First-principles data

With r2SCAN+rVV10, we obtain for HfBr<sub>4</sub> adsorbed on an amorphous SiO<sub>2</sub> surface with 2.1 –OTMS and 2.1 OH per nm² (molecular adsorption, coverage 0.69 nm⁻²) (remark: distant slab atoms move, so it may depend on the cell's size; one small patch, and a learned potential made the glass; the surface is metastable, as it has a lower form) an adsorption-induced deformation energy of the surface of 0.68 eV, a deformation energy of the adsorbate of 1.07 eV, an interaction energy (E<sub>int</sub>) of the distorted fragments, adsorbate and surface of -3.15 eV, a non-local dispersion part of the adsorption energy of -0.67 eV, a change in zero-point energy upon adsorption of 0.02 eV and a highest harmonic wavenumber of the adsorbate of 242 cm^-1.

Calculations on an O atom (bonded to 1 In, 1 Ga and 1 Zn; 3.59 Å from the defect) at an O vacancy (charge +2; the missing O was bonded to 1 In, 1 Ga and 1 Zn; nearest metals Ga at 1.8 Å, Zn at 1.8 Å, In at 2.2 Å, Zn at 2.8 Å and Zn at 3.3 Å) in low-density a-InGaZnO<sub>4</sub> model with ρ = 5.53 g·cm⁻³ with LAK on r2SCAN geometries (remark: such values missed their lab check; a learned potential made the glass) yield a ¹⁷O NMR quadrupolar coupling parameter C_Q of -4.85 MHz.